Computed values

PET-MAD-S 1.6 (machine-learned potential) run on Sc3InAl2N6 (scandium indium aluminum nitride) (P4mm, #99), +1.6% biaxial strain in the (001) plane, other dimensions held finished: lowest q = 0 optical phonon frequency ν_opt (minus sign if imaginary) = -192.8 cm⁻¹
PBEsol run on NaLiZrMoO6 (R3) finished: lowest q = 0 optical phonon frequency ν_opt (minus sign if imaginary) = 117.6 cm⁻¹, mean high-frequency relative permittivity = 5.573
Tersoff (force field) run on Ge2Si (C2/m, #12), at 2 GPa finished: lowest q = 0 optical phonon frequency ν_opt (minus sign if imaginary) = 142.4 cm⁻¹
PBE run on rutile SnO2 finished: lowest q = 0 optical phonon frequency ν_opt (minus sign if imaginary) = 110.0 cm⁻¹
SevenNet-l3i5 (machine-learned potential) run on Y2ScGaN4 (yttrium scandium gallium nitride) (I4/mmm, #139) finished: lowest q = 0 optical phonon frequency ν_opt (minus sign if imaginary) = -182.2 cm⁻¹
PET-MAD-S 1.6 (machine-learned potential) run on HfCr2 (Fd-3m) finished: lowest q = 0 optical phonon frequency ν_opt (minus sign if imaginary) = 140.3 cm⁻¹
MACE-MPA-0+D3(BJ) (machine-learned potential) run on Si2CO2 (I-4m2) (remark: doubtful: it relaxed to a cell whose proportions differ from the given one's by over 8%) finished: lowest q = 0 optical phonon frequency ν_opt (minus sign if imaginary) = 228.0 cm⁻¹
PET-MAD-S 1.6 (machine-learned potential) run on Pb2Sn8Se5Te5 (Cm) finished: lowest q = 0 optical phonon frequency ν_opt (minus sign if imaginary) = 21.83 cm⁻¹
PBEsol run on HfTaN2 (hafnium tantalum nitride) (P-6m2, #187), +1.5% uniaxial strain along [0001] finished: lowest q = 0 optical phonon frequency ν_opt (minus sign if imaginary) = 113.4 cm⁻¹
PBE+D3(BJ) run on HfZr3Se8 (hafnium zirconium selenide) (P-3m1, #164), +0.8% biaxial strain in the (0001) plane finished: lowest q = 0 optical phonon frequency ν_opt (minus sign if imaginary) = 59.00 cm⁻¹
MACE-MPA-0+D3(BJ) (machine-learned potential) run on Ga3BP4 (R3m, #160) finished: lowest q = 0 optical phonon frequency ν_opt (minus sign if imaginary) = 64.52 cm⁻¹
PBE+D3(BJ) run on PtS2 (platinum sulfide) (P-3m1, #164), -1% biaxial strain in the (0001) plane finished: lowest q = 0 optical phonon frequency ν_opt (minus sign if imaginary) = 298.1 cm⁻¹
SevenNet-0 (machine-learned potential) run on intermetallic ZrNb7 (P2/m, #10) finished: lowest q = 0 optical phonon frequency ν_opt (minus sign if imaginary) = 54.63 cm⁻¹
PET-OMAD-S (machine-learned potential) run on ScGaAl2N4 (scandium gallium aluminum nitride) (P3m1, #156) finished: lowest q = 0 optical phonon frequency ν_opt (minus sign if imaginary) = 53.98 cm⁻¹
MACE-MPA-0 (machine-learned potential) run on Ba2ScTaO6 (barium scandium tantalum oxide) (Pmm2, #25) finished: lowest q = 0 optical phonon frequency ν_opt (minus sign if imaginary) = -90.89 cm⁻¹
PBEsol run on Li2SnN2 (lithium tin nitride) (P-3m1, #164), +1.12% shear strain between [0001] and [1-100] finished: lowest q = 0 optical phonon frequency ν_opt (minus sign if imaginary) = 250.4 cm⁻¹
PBEsol run on Ga2PAs (P3m1), +4.5% shear strain between [11-20] and [1-100] finished: lowest q = 0 optical phonon frequency ν_opt (minus sign if imaginary) = 62.16 cm⁻¹
BLYP run on SrBi2O6 (strontium bismuth oxide) (P-31m, #162), -1.5% uniaxial strain along [0001] finished: lowest q = 0 optical phonon frequency ν_opt (minus sign if imaginary) = 68.91 cm⁻¹
PBE run on CuBiSCl2 (Cmcm, #63) finished: lowest q = 0 optical phonon frequency ν_opt (minus sign if imaginary) = -30.36 cm⁻¹
PBE run on MoSi2-type Hf2Cu (I4/mmm) finished: lowest q = 0 optical phonon frequency ν_opt (minus sign if imaginary) = 125.4 cm⁻¹
PBE run on Al4P3As (Amm2, #38) finished: lowest q = 0 optical phonon frequency ν_opt (minus sign if imaginary) = 86.89 cm⁻¹, mean high-frequency relative permittivity = 8.460, mean long-wavelength refractive index = 2.909
PET-OMAD-S (machine-learned potential) run on stannite Cu2CdSnSe4 (I-42m), -0.8% biaxial strain in the (001) plane finished: lowest q = 0 optical phonon frequency ν_opt (minus sign if imaginary) = 45.61 cm⁻¹
PBEsol run on hcp Sc (P6_3/mmc, #194), at 3 GPa finished: lowest q = 0 optical phonon frequency ν_opt (minus sign if imaginary) = 140.4 cm⁻¹
PBE+D3(BJ) run on 1T-HfS2 (P-3m1), +1.12% shear strain between [1-100] and [11-20] finished: lowest q = 0 optical phonon frequency ν_opt (minus sign if imaginary) = 150.6 cm⁻¹